- Mg2PbSnTe4 (space group P2/m): PET-OMAD-S (machine-learned potential) formation enthalpy -0.56 eV/atom
- InAl4PAs4 (space group Imm2), point defect Si(Al) (site 2 of 4), 1 in 20: DFT-r2SCAN unit-cell edge length a 4.033 Å, cell parameter along the b axis 4.035 Å, cell length c 28.58 Å, average bond length at the dopant site (4 nearest neighbors) 2.393 Å, relative change in volume per atom -0.594 %
- SrGa6(101) (space group P4/nbm), 4.8 Å film: DFT-HSE06 (remark: doubtful: the cells may differ in a second way, such as a distortion that only some of them made, so their differences needn't come from the stated change) workfunction 3.26 eV
- CaRhGe3 (space group I4mm), point defect Cd(Ca), 1 in 5: PET-OMAD-S (machine-learned potential) ΔE_sub 2.78 eV
- Hf2Ta2S3Se5 (space group Pm), 2D sheet, 1 layer: rMS-RPBEl (remark: doubtful: it includes the strain energy of another functional's geometry) formation enthalpy -1.07 eV/atom
- LuPtAs (space group P63/mmc), Au substituting for Pt, 1 in 12: MS1 electronic DOS in a window of about ±0.4 eV centered on the Fermi energy 0.254 states/eV per atom
- PbZrF6, (110) film, about 9 Å thick: DFT-PBEsol ionisation energy 8.49 eV
- Sc2InN3 (space group Cmcm): DFT-r2SCAN V/N 11.8 Å³/atom
- CN (space group Pnnm), point defect Be(N), 1 in 16: DFT-HSE06 calculated widest DOS gap near the Fermi level EF 2.628 eV, calculated energy separation between the highest filled and lowest empty states 1.117 eV, net μ_spin per cell 1 μ_B, maximum site-projected spin moment 0.201 μ_B
- Ti2PtAl3 (space group P63/mmc), neutral point defect Ti(Al), 36-atom cell: BEEF-vdW (remark: doubtful) net μ_spin per cell 6.089 μ_B
- Pd4Au3In2(100) (space group C2/m), 8.3 Å film: DFT-r2SCAN surface energy per unit area 1.30 J/m^2
- Sr4Cd2BiSb3 (space group Cm): MACE-MPA-0 (machine-learned potential) formation enthalpy -0.80 eV/atom